DFT results

C (Fd-3m), N on C's site next to S on C's site
functional: DFT (r2SCAN)
remark: N_C–S_C(-1) has rearranged away from the named sites
binding energy Eb (positive if bound) for N(C)′ + S(C)^× ⇌ (N(C)-S(C))′: 3.24 eV

Si3N4, O migration by the vacancy mechanism, β-phase, on N's site, paired with a vacancy of N, charge +2
functional: RPA+ on HSE06's orbitals
remark: At the highest saddle the closed shell isn't the lowest electronic state; this method missed its lab check
diffusion barrier along [0 0 1]: 5.25 eV

Ba2CaTe3 (P-3m1), Eu(Ca)
functional: r2SCAN+rVV10 with HSE06 band edges
unpaired electron number in the q = +1 state: 6
unpaired electron number in the q = 0 state: 7

hexagonal Pt3Zr(0001) surface, outermost layer Pt3Zr, subsurface Pt3Zr
functional: DFT (r2SCAN)
mean surface energy γ: 1.90 J/m²
average isotropic surface stress (positive = tensile): 3.3 N/m